We ran PBE+D3(BJ) on SnCuO2 (space group P4mm, No. 99) (remark: doubtful) and found that its density is 5.814 g/cm³ and its lattice constant c is 4.134 Å.
We ran DFT (r2SCAN) on Li2ScSbS4 (space group C2/m) and found that its density is 3.353 g/cm³, its mean distance to the nearest neighbour is 2.633 Å, its lattice constant a is 12.41 Å, its lattice constant b is 3.773 Å, its lattice constant c is 6.639 Å and its β of the conventional cell is 100.1 °.
We ran DFT-PBE on MnFe2Co (space group Pmmm) (remark: doubtful) and found that its density is 8.406 g/cm³, its mean distance to the nearest neighbour is 2.479 Å, its lattice constant a is 2.499 Å, its lattice constant b is 3.555 Å, its lattice constant c is 5.016 Å and its mean distance from the Co site to its 12 nearest neighbours is 2.499 Å.
We ran DFT (r2SCAN) on Pb2Hg (space group I4/mcm, No. 140) and found that its density is 11.66 g/cm³, its mean distance to the nearest neighbour is 3.172 Å, its lattice constant a is 7.597 Å, its lattice constant c is 6.068 Å and its mean distance from the Hg site to its 10 nearest neighbours is 3.199 Å. Experiment gives Pb2Hg (leadamalgam, I4/mmm) a density of 11.96 g/cm³ (calculated from X-ray cell).